Simulation summary

Cu2WO4 [P-1], (010) surface, ending in half a plane of O over half a plane of O and CuW by DFT-r2SCAN → tensile surface stress averaged over directions 0.4 N/m